Computed values

tetragonal Au6LaSi2 in P4/mmm, neutral lanthanum interstitial, 36-atom supercell, elemental reference states
functional: PET-OMat-S (machine-learned potential)
remark: doubtful: the cell, or its vacuum, may be too small for this result
energy of formation: 1.84 eV

orthorhombic ordered In0.6Al0.4P0.8As0.2 in Imm2
functional: DFT (PBEsol)
formation energy: -0.33 eV per atom

hexagonal Ru3Cr in P-6m2
functional: MS-PBEl
average DOS within approximately ±0.4 eV of the Fermi level: 1.012 states/eV per atom

cubic V3Si in Fm-3m
functional: DFT (LDA)
average DOS within approximately ±0.4 eV of the Fermi level: 1.080 states/eV per atom

Cu2In in Cmcm
functional: hybrid DFT (HSE06)
average DOS within approximately ±0.4 eV of the Fermi level: 0.216 states/eV per atom

HfTiNbSi6 in Imm2, (110) surface, 9.1 Å film
functional: DFT (r2SCAN)
mean NN distance: 2.592 Å
film thickness measured between the outermost atomic centers: 7.008 Å
minimum nearest-neighbour distance: 2.495 Å

CaPd2Au4 in I4/mmm
functional: MACE-MPA-0 (machine-learned potential)
average volume per atom: 19.2 A^3/atom

Sc2SbTe in R-3m, Mo substituting for Sc, 1 in 14
functional: DFT (r2SCAN)
average DOS within approximately ±0.4 eV of the Fermi level: 0.518 states/eV per atom

triclinic Zr5HfC5 in P-1, neutral nitrogen interstitial, 33 atoms/cell
functional: DFT (r2SCAN)
average DOS within approximately ±0.4 eV of the Fermi level: 0.233 states/eV per atom

Fe4Pt4Pd2Mn5Ni in P2/m
functional: DFT (PBEsol)
remark: not the ground state
average distance from Ni to its 12 nearest neighbors: 2.622 Å
average distance from Mn to its 12 nearest neighbors: 2.661 Å

tetragonal RuMnNbTi in P4mm, (110) slab, 6.4 Å slab
functional: PBEsol+SOC
WF: 4.49 eV

tetragonal CrN in I4/m
functional: hybrid DFT (HSE06)
remark: doubtful: the cells may differ in a second way, such as a distortion that only some of them made, so their differences needn't come from the stated change
average DOS within approximately ±0.4 eV of the Fermi level: 0.443 states/eV per atom